Simulation summary

formula, symmetry, case, functional, remark, result
vacancy-ordered double perovskite Cs2PbCl6(111), -, film 6.3 angstroms in thickness, PBE0@PBE, -, ionization potential (IP) 8.38 eV
delta-Pd2Al3, -, "neutral aluminum-on-palladium antisite (Al_Pd), simulation box of 30 atoms", r2SCAN, -, DOS within ~0.4 eV of E_F 0.200 states/eV per atom
α-CdSO4, Pmn21, "(100) surface, 13.0 Å film", r²SCAN+D3(BJ), -, γ_surf 0.62 J/m2
ordered NaCl0.6Br0.4(100), "C2/m, #12", film 13.6 angstroms in thickness, HSE06@PBE, -, E_vac − E_CBM 1.69 eV
Li2HCl(10-10), "R-3m, #166", film 5.8 angstroms in thickness, HSE06@PBE, -, calculated band gap 4.94 eV
Ga4Al2N3P3, "P3m1, #156", -, PET-OMat-S (machine-learned potential), -, elastic constant C44 50.33 GPa
CoI2, "P-3m1, #164", -, LDA, -, calculated band gap 0.00 eV
MoAlGe, "P3212, #153", -, PBEsol, -, calculated band gap 0.00 eV
Li4GeO4, "Cmcm, #63", "neutral vacant germanium site (Va_Ge), supercell size: 36 atoms, reference: pure elements", r2SCAN, doubtful: it includes the strain energy of another functional's geometry, formation energy 12.37 eV
MnP-type CoAs(010), -, film 3.5 angstroms in thickness, r²SCAN+rVV10, doubtful, work function 5.09 eV
TaTe2, "P63/mmc, #194", "2D form, number of layers: 1", PBE+D3(BJ), -, work function 4.42 eV
Mg3ZnO4, P3m1, -, MACE-MPA-0 (machine-learned potential), -, mean atomic volume 12.2 A^3/atom
SnGeO4, Pnc2, "neutral Sn vacancy, 24-atom cell, from the pure elements", MACE-MPA-0 (machine-learned potential), -, formation energy 10.49 eV
TaNbN, "P31m, #157", -, PBEsol, -, DOS within ~0.4 eV of E_F 0.388 states/eV per atom
ordered Mg0.5Zn0.5O(11-20), "P3m1, #156", film 6.5 angstroms in thickness, PBE, -, ionization potential (IP) 5.41 eV
KRbAl2Ge2O8, "P3, #143", -, revPBE+D3(BJ), -, mean atomic volume 15.8 A^3/atom